{"compound": "amorphous phase of InGaZnO4 (270 K/ps quench)", "system": "O atom (bonded to 2 In and 2 Zn; 3.92 Å from the defect) at interstitial H (charge +1; as a hydroxyl; nearest metals Ga at 2.4 Å, Zn at 2.6 Å, Ga at 2.6 Å, In at 2.7 Å and In at 2.7 Å)", "method": "HSE06 on r²SCAN geometries", "remark": "such values missed their lab check; a learned potential made the glass", "quadrupole coupling C_Q of ¹⁷O [MHz]": 5.01}